First-principles data

CaYHf2N4 (P2/m), (111) surface | r2SCAN meta-GGA | E<sub>vac</sub> − E<sub>F</sub> 1.76 eV
Mo<sub>4</sub>TaTiSc<sub>4</sub>C<sub>10</sub> (10-14) (R-3m, no. 166) | r2SCAN meta-GGA | E<sub>vac</sub> − E<sub>F</sub> 3.78 eV
BiNb<sub>7</sub> (111) (Pm-3, no. 200) | r2SCAN meta-GGA | E<sub>vac</sub> − E<sub>F</sub> 3.58 eV
GaZnBa<sub>4</sub>N<sub>4</sub> (100) (I4<sub>1</sub>/amd, no. 141) | r2SCAN+rVV10 | E<sub>vac</sub> − E<sub>F</sub> 1.98 eV
NbCdBa<sub>2</sub>O<sub>6</sub> (210) (Fm-3m, no. 225) | r2SCAN meta-GGA | E<sub>vac</sub> − E<sub>F</sub> 5.21 eV
Hf<sub>2</sub>Si<sub>3</sub> (116) (I-4m2, no. 119) | r2SCAN+rVV10 | E<sub>vac</sub> − E<sub>F</sub> 4.09 eV
Mo<sub>2</sub>Si (112) (I4/mcm, no. 140) | r2SCAN meta-GGA | E<sub>vac</sub> − E<sub>F</sub> 4.16 eV
Sb<sub>8</sub>Se<sub>3</sub> (01-15) (R-3m, no. 166) | r2SCAN+D4 | E<sub>vac</sub> − E<sub>F</sub> 4.33 eV
HgAgPd<sub>2</sub> (212) (P4/mmm, no. 123) | r2SCAN meta-GGA | E<sub>vac</sub> − E<sub>F</sub> 4.55 eV
ScLuTe<sub>2</sub> (10-11) (P-3m1, no. 164) | r2SCAN+rVV10 | E<sub>vac</sub> − E<sub>F</sub> 2.76 eV
VTiO<sub>4</sub> (100) (Cmmm, no. 65) | GGA-PBEsol | E<sub>vac</sub> − E<sub>F</sub> 5.68 eV
Al<sub>3</sub>ZnPd<sub>4</sub> (001) (P4/mmm, no. 123) | r2SCAN meta-GGA | E<sub>vac</sub> − E<sub>F</sub> 4.03 eV
Al<sub>4</sub>PtPd<sub>3</sub> (101) (I4/mmm, no. 139) | r2SCAN meta-GGA | E<sub>vac</sub> − E<sub>F</sub> 4.54 eV
Cu<sub>3</sub>Pd<sub>3</sub>Ba<sub>4</sub> (0001) (R3m, no. 160) | r2SCAN+rVV10 | E<sub>vac</sub> − E<sub>F</sub> 2.60 eV
TaHf<sub>3</sub>Sc<sub>8</sub>N<sub>12</sub> (13-3) (C2/m, no. 12) | r2SCAN meta-GGA | E<sub>vac</sub> − E<sub>F</sub> 1.94 eV
NaSrGe2O6 (Fm-3m), (211) surface | r2SCAN+rVV10 | E<sub>vac</sub> − E<sub>F</sub> 6.90 eV
BiSnIn (11-23) (P6<sub>3</sub>/mmc, no. 194) | r2SCAN+rVV10 | E<sub>vac</sub> − E<sub>F</sub> 4.14 eV
NbSr<sub>2</sub>O<sub>4</sub> (101) (I4/mmm, no. 139) | GGA-PBEsol | E<sub>vac</sub> − E<sub>F</sub> 2.50 eV
Ta<sub>3</sub>SiC (130) (Cmcm, no. 63) | r2SCAN meta-GGA | E<sub>vac</sub> − E<sub>F</sub> 4.29 eV
Sn<sub>2</sub>PbRh<sub>3</sub> (10-10) (P-62m, no. 189) | r2SCAN meta-GGA | E<sub>vac</sub> − E<sub>F</sub> 4.03 eV
Pd<sub>2</sub>CoMn<sub>3</sub> (10-12) (P-3m1, no. 164) | r2SCAN meta-GGA | E<sub>vac</sub> − E<sub>F</sub> 4.32 eV
Ta<sub>2</sub>N (201) (P4<sub>2</sub>/mnm, no. 136) | r2SCAN meta-GGA | E<sub>vac</sub> − E<sub>F</sub> 3.65 eV
GaOs<sub>4</sub>Si<sub>3</sub> (103) (P4/mmm, no. 123) | GGA-PBEsol | E<sub>vac</sub> − E<sub>F</sub> 4.97 eV
In<sub>2</sub>Y<sub>7</sub>CN<sub>4</sub> (10-12) (P-3m1, no. 164) | r2SCAN meta-GGA | E<sub>vac</sub> − E<sub>F</sub> 2.87 eV
Rh<sub>2</sub>MnSc (102) (P4/mmm, no. 123) | r2SCAN meta-GGA | E<sub>vac</sub> − E<sub>F</sub> 4.07 eV
Ta<sub>3</sub>As<sub>2</sub> (001) (I4/mmm, no. 139) | r2SCAN+rVV10 | E<sub>vac</sub> − E<sub>F</sub> 4.59 eV
Ru<sub>3</sub>V (211) (Pm-3m, no. 221) | GGA-PBEsol | E<sub>vac</sub> − E<sub>F</sub> 4.56 eV
MgHf2N3 (Immm), (130) surface | r2SCAN meta-GGA | E<sub>vac</sub> − E<sub>F</sub> 1.92 eV
Ga<sub>3</sub>Pt<sub>2</sub> (10-10) (P-3m1, no. 164) | r2SCAN meta-GGA | E<sub>vac</sub> − E<sub>F</sub> 4.54 eV
NiZnAl4 (P4/mmm), (101) surface, no spin | r2SCAN meta-GGA | E<sub>vac</sub> − E<sub>F</sub> 4.44 eV
FeZn3 (P63/mmc), (10-10) surface | r2SCAN meta-GGA | E<sub>vac</sub> − E<sub>F</sub> 4.46 eV
CuNdSb<sub>2</sub> (113) (P4/nmm, no. 129) | r2SCAN meta-GGA | E<sub>vac</sub> − E<sub>F</sub> 4.23 eV